First-principles data

DFT (PBEsol) gives the Cr2Fe5(101) surface in I4/mmm, No. 139 (slab thickness = 8.4 Å) (remark: doubtful) a surface energy of 3.2 J/m2.

DFT (PBEsol) predicts that the (0001) surface of Cu3Sn in P63/mmc (6.4 Å film) has a surface energy of 1.2 J/m2.

GAM gives a neutral Sr vacancy in Sr2PdNi3Sn4 in P-4m2 (30-atom cell, from the pure elements) (remark: doubtful: it includes the strain energy of another functional's geometry) a formation energy of 2.0 eV.

B1WC predicts that Se_I in ZrVI6 in P-31m, No. 162 (1/18 substitution) (remark: not the ground state) has a theoretical widest gap near the Fermi level of 1.458 eV, a theoretical gap between filled and empty levels of 1.458 eV, a net spin moment of the cell of 8 μB and a largest spin moment on one atom of 2.537 μB.

DFT (PBEsol) gives Cs2InCl5 in I4mm, No. 107 a theoretical widest gap near the Fermi level of 3.543 eV and a theoretical gap between filled and empty levels of 3.543 eV.

DFT (r2SCAN) gives the VNbO4(010) surface in C2/c, No. 15 (slab thickness = 10.0 Å) (remark: doubtful: the cell isn't fully relaxed) a theoretical band gap of 0.4 eV.

DFT (r2SCAN) predicts that W3Ta2NbPt6 in C2/m, No. 12 has a density of states within about 0.4 eV of the Fermi level of 0.623 states/eV per atom and an energy of mixing from WNbPt2 and WTaPt2 in the Cmmm structure of -0.631 meV/atom.

rMS-RPBEl predicts that ZrAuAl2 in Cmcm has a density of states within about 0.2 eV of the Fermi level of 0.603 states/eV per atom.

DFT (r2SCAN) predicts that a neutral Ti vacancy in TiMoS2Se2 in P3m1 (24-atom cell, from the pure elements) (remark: doubtful: it includes the strain energy of another functional's geometry) has a formation energy of 4.6 eV.

PET-OMAD-S (machine-learned potential) gives InAl3P3Sb in R3m, No. 160 a formation energy of -0.3 eV/atom.

DD-RSH-CAM predicts that Zr2N2ClI in Pmm2 has a theoretical band gap of 2.8 eV.

DFT (PBEsol) predicts that the Ba5Ca(010) surface in Amm2, No. 38 (slab thickness = 8.5 Å) (remark: doubtful: the cells may differ in a second way, such as a distortion that only some of them made, so their differences needn't come from the stated change) has a work function of 2.4 eV.

BEEF-vdW gives Nb2Co3Ir3 in Fmmm a volume of 14 Å³/atom.

DFT (r2SCAN) predicts that YbPb in P4/mmm, No. 123 (remark: doubtful) has a density of states within about 0.2 eV of the Fermi level of 1.105 states/eV per atom and a mean Fermi velocity of 3.613 10⁵ m/s.

DFT (r2SCAN) predicts that Ti6NO in P-31c, No. 163 has a volume of 14 Å³/atom.

rVV10 gives AlB5N6 in P-62m, No. 189 (remark: doubtful: the cell and its end members may not have kept one structure) an energy of mixing from BN and AlN in the P-6m2 structure of 155.1 meV/atom.